Relaxed structures from a DFT study of the reaction RhCl(PF3)2* → Rh(PF3)2* + Cl* on Rh(111) precovered with 23.5 B per nm²

They can include metastable forms and reference structures, such as a clean host or a free molecule. Learned potentials proposed many of the starting structures, and made any amorphous part.

A slab (B37Rh100), relaxed in rev-vdW-DF2 with the first 50 atoms held:
137
Lattice="13.4753 0 0 -6.7377 11.67 0 0 0 27.5" pbc="T T F"
Rh 0 1.556 6
Rh 2.695 1.556 6
Rh 5.39 1.556 6
Rh 8.085 1.556 6
Rh 10.78 1.556 6
Rh -1.347 3.89 6
Rh 1.348 3.89 6
Rh 4.043 3.89 6
Rh 6.738 3.89 6
Rh 9.433 3.89 6
Rh -2.695 6.224 6
Rh 0 6.224 6
Rh 2.695 6.224 6
Rh 5.39 6.224 6
Rh 8.085 6.224 6
Rh -4.043 8.558 6
Rh -1.347 8.558 6
Rh 1.348 8.558 6
Rh 4.043 8.558 6
Rh 6.738 8.558 6
Rh -5.39 10.892 6
Rh -2.695 10.892 6
Rh 0 10.892 6
Rh 2.695 10.892 6
Rh 5.39 10.892 6
Rh 1.348 0.778 8.2
Rh 4.043 0.778 8.2
Rh 6.738 0.778 8.2
Rh 9.433 0.778 8.2
Rh 12.128 0.778 8.2
Rh 0 3.112 8.2
Rh 2.695 3.112 8.2
Rh 5.39 3.112 8.2
Rh 8.085 3.112 8.2
Rh 10.78 3.112 8.2
Rh -1.347 5.446 8.2
Rh 1.348 5.446 8.2
Rh 4.043 5.446 8.2
Rh 6.738 5.446 8.2
Rh 9.433 5.446 8.2
Rh -2.695 7.78 8.2
Rh 0 7.78 8.2
Rh 2.695 7.78 8.2
Rh 5.39 7.78 8.2
Rh 8.085 7.78 8.2
Rh -4.043 10.114 8.2
Rh -1.347 10.114 8.2
Rh 1.348 10.114 8.2
Rh 4.043 10.114 8.2
Rh 6.738 10.114 8.2
Rh 6.763 2.333 10.332
Rh -5.384 9.336 10.327
Rh 5.39 9.333 10.349
Rh -0.002 9.356 10.349
Rh 6.727 11.65 10.338
Rh 2.692 0.005 10.423
Rh 10.777 0.009 10.389
Rh -1.341 2.342 10.363
Rh 1.354 2.345 10.381
Rh 4.026 2.335 10.351
Rh 9.424 2.337 10.383
Rh -0.002 4.678 10.399
Rh 2.69 4.672 10.365
Rh 5.391 4.666 10.387
Rh 8.08 4.666 10.372
Rh 10.774 4.671 10.367
Rh -1.361 7.007 10.358
Rh 1.341 7.012 10.381
Rh 4.048 6.999 10.375
Rh 6.724 6.999 10.359
Rh 9.421 6.988 10.368
Rh 2.685 9.34 10.38
Rh -2.699 9.357 10.356
Rh -1.361 11.668 10.372
Rh 1.34 11.663 10.403
Rh 0 1.5 12.502
Rh 5.397 1.62 12.457
Rh -4.023 8.525 12.547
Rh -1.312 8.528 12.516
Rh 8.08 1.595 12.628
Rh 10.777 1.6 12.625
Rh 4.039 3.907 12.56
Rh 9.427 3.873 12.633
Rh 0.025 6.232 12.627
Rh 2.731 6.246 12.606
Rh 8.071 6.193 12.571
Rh 4.019 8.535 12.575
Rh 6.75 8.534 12.578
Rh -5.44 10.836 12.602
Rh -1.35 3.882 12.735
Rh 6.747 3.883 12.655
Rh 1.4 8.541 12.653
Rh 5.408 10.858 12.675
Rh 5.37 6.209 12.794
Rh -2.721 6.277 12.777
Rh -0.119 10.9 12.763
Rh 2.688 10.966 12.812
Rh 2.697 1.486 12.853
Rh 1.356 3.853 12.885
Rh -2.759 10.87 12.985
B -0.173 2.93 14.024
B 5.113 0.463 14.148
B 10.727 4.619 14.122
B 2.831 4.806 14.216
B 1.396 5.706 14.216
B -2.538 8.145 14.239
B -5.234 9.174 14.164
B 0.099 9.231 14.178
B 6.994 0.616 14.328
B 11.91 0.694 14.3
B 4.34 2.243 14.336
B 9.228 5.323 14.253
B -1.272 5.427 14.289
B 5.618 7.941 14.324
B 3.082 9.492 14.301
B 1.417 0.492 14.423
B 6.408 4.912 14.426
B 4.83 9.332 14.354
B 1.165 10.662 14.42
B 4.246 10.858 14.425
B 8.642 0.619 14.499
B 10.233 0.742 14.501
B 7.464 7.753 14.548
B -3.499 9.446 14.464
B -4.472 10.777 14.505
B 2.728 2.913 14.606
B -0.956 7.799 14.554
B -0.099 1.334 14.729
B 1.274 2.231 14.656
B 5.691 3.415 14.741
B 6.33 6.536 14.72
B 5.887 1.756 14.848
B 4.069 3.887 14.803
B 7.914 6.101 14.775
B -0.023 6.301 14.894
B 1.646 9.075 14.979
B 0.623 7.833 15.056
